Computed values

Calculations on (Ga, P):Hf0.5Zr0.5O2, antipolar orthorhombic Pbca, Ga/(all cations) = 9.38%, P/(all cations) = 9.38% (fully relaxed Hf13Zr13Ga3P3O64 supercell, one special quasi-random structure) with r2SCAN+rVV10 (remark: not checked against measurements) yield an energy difference from the monoclinic phase, E − E_monoclinic of 151.6 meV per formula unit.